| compound | symmetry | system | method | remark | result | expt. |
|---|---|---|---|---|---|---|
| CGa2Hf6 | P4/mmm | - | BEEF-vdW | - | density of states within about 0.2 eV of the Fermi level 0.784 states/eV per atom | - |
| LaPo | Fm-3m | - | HSE06 | - | density of states within about 0.2 eV of the Fermi level 0.606 states/eV per atom; mean Fermi velocity 7.951 10⁵ m/s | - |
| Al3Co2W3 | P-62m | (11-20) biaxial strain, ε = +1.2% | r2SCAN+SOC | - | density of states within about 0.2 eV of the Fermi level 0.586 states/eV per atom; energy relative to the unstrained cell 3.784 meV/atom; mean in-plane stress, positive in tension 3.635 GPa | - |
| PPt | R-3m | - | HSE12 | - | density of states within about 0.2 eV of the Fermi level 0.381 states/eV per atom; mean Fermi velocity 8.271 10⁵ m/s | - |
| Te4Zr5 | I4/m | - | rSCAN | - | density of states within about 0.2 eV of the Fermi level 0.589 states/eV per atom | - |
| AlNb4Sn | I422 | - | HSE06 | - | density of states within about 0.2 eV of the Fermi level 0.662 states/eV per atom | - |
| Co2NiZr2 | Immm | - | TM | - | density of states within about 0.2 eV of the Fermi level 1.160 states/eV per atom | - |
| HfN4Ta3 | C2/m | - | vdW-DF-cx | - | density of states within about 0.2 eV of the Fermi level 0.310 states/eV per atom | - |
| Pb6PtSr | P4/mmm | - | AM05 | - | density of states within about 0.2 eV of the Fermi level 0.483 states/eV per atom | - |
| CoNiTi2 | I4/mmm | with the lattice vectors of Ti2CoAl | r²SCAN | - | density of states within about 0.2 eV of the Fermi level 1.467 states/eV per atom | - |
| Ca4Mn3Zn | Pmm2 | at 1.5 GPa | PBEsol | - | density of states within about 0.2 eV of the Fermi level 0.938 states/eV per atom; spin polarisation near the Fermi level -49.50 %; largest spin moment on one atom 3.453 μB | - |
| NpCo2 | Fd-3m | - | LDA | - | density of states within about 0.2 eV of the Fermi level 1.970 states/eV per atom; spin polarisation near the Fermi level 43.55 %; largest spin moment on one atom 1.757 μB | ordered moment = 0.5 μB (Laves phase, polycrystal, for Np, 5 K, field-induced ferromagnetic state above 25 kOe, neutron diffraction) |
| P2Ti2W | P4/mbm | - | HSE12s | - | density of states within about 0.2 eV of the Fermi level 0.379 states/eV per atom | - |
| SrAuSn2 | Cmcm | +2% uniaxial strain along [100] | r²SCAN | - | density of states within about 0.2 eV of the Fermi level 0.309 states/eV per atom; energy relative to the unstrained cell 1.456 meV/atom; uniaxial stress, positive in tension 0.840 GPa | - |
| Al5Ir | P4/mmm | - | OFR2 | - | density of states within about 0.2 eV of the Fermi level 0.317 states/eV per atom | - |
| Ru4Sc3V | R-3m | - | TM | - | density of states within about 0.2 eV of the Fermi level 0.576 states/eV per atom | - |
| InNi2Np2 | P4/mbm | uniaxially strained by +1.2% along [110] | PBEsol+SOC | not the ground state | density of states within about 0.2 eV of the Fermi level 2.520 states/eV per atom; largest spin moment on one atom 2.981 μB; largest orbital moment on one atom, in size 2.966 μB | - |
| Al5Ir3Pt2 | P4/mmm | - | OFR2 | - | density of states within about 0.2 eV of the Fermi level 0.243 states/eV per atom | - |
| Co3NiPd2Pt2 | I-4m2 | biaxially strained by +1.5% in the (100) plane, cell otherwise fixed | r²SCAN | doubtful: the cells may differ in a second way, such as a distortion that only some of them made, so their differences needn't come from the stated change | density of states within about 0.2 eV of the Fermi level 1.008 states/eV per atom | - |
| CuGa2Ta | P4/mmm | - | AM05 | - | density of states within about 0.2 eV of the Fermi level 0.225 states/eV per atom; mean Fermi velocity 7.463 10⁵ m/s | - |
| O2SbTi3 | P-3m1 | - | WC | - | density of states within about 0.2 eV of the Fermi level 0.834 states/eV per atom | - |
| AuIn2 | Fm-3m | shear strain of +3.6% between the [001] and [110] directions | rev-vdW-DF2 | doubtful: the k-mesh, or the interpolation on it, may be too coarse | density of states within about 0.2 eV of the Fermi level 0.348 states/eV per atom; mean Fermi velocity 11.23 10⁵ m/s | - |
| Ge3InIr4Mg2 | P-4m2 | - | HSE06 | doubtful | density of states within about 0.2 eV of the Fermi level 0.232 states/eV per atom | - |
| NbNi3Te4 | P-43m | - | LDA | - | density of states within about 0.2 eV of the Fermi level 1.099 states/eV per atom | - |
| B4Mn | Pnnm | uniaxially strained by +0.75% along [001] | v2-sregTM | - | density of states within about 0.2 eV of the Fermi level 0.130 states/eV per atom; spin polarisation near the Fermi level -27.36 %; largest spin moment on one atom 0.620 μB | - |
| Zr2CoPd3Ge3 | Amm2 | - | r²SCAN | - | density of states within about 0.2 eV of the Fermi level 0.606 states/eV per atom | - |
| GaNi2Pt | I-4m2 | at 10 GPa | r²SCAN | - | density of states within about 0.2 eV of the Fermi level 1.177 states/eV per atom; mean Fermi velocity 2.336 10⁵ m/s | - |
| AuV | P4/mmm | - | PBEsol | - | density of states within about 0.2 eV of the Fermi level 1.245 states/eV per atom; mean Fermi velocity 3.452 10⁵ m/s; shear modulus (Hill average) 76.62 GPa; Young's modulus (Hill average) 204.1 GPa; elastic constant C11 313.7 GPa; elastic constant C12 111.8 GPa | - |
| Si2Sr3Zn4 | C2/m | at 6 GPa | PBEsol | - | density of states within about 0.2 eV of the Fermi level 0.395 states/eV per atom | - |
| CuFeHf2 | P4/mmm | - | AM05 | - | density of states within about 0.2 eV of the Fermi level 0.798 states/eV per atom; mean Fermi velocity 2.938 10⁵ m/s | - |
| Ag2Co2Cu3 | R3m | at 3 GPa | PBEsol | doubtful | density of states within about 0.2 eV of the Fermi level 0.774 states/eV per atom; spin polarisation near the Fermi level -60.16 % | - |
| CaCoNiGe2 | I-4m2 | - | LDA | - | density of states within about 0.2 eV of the Fermi level 0.786 states/eV per atom; largest spin moment on one atom 0.000 μB | - |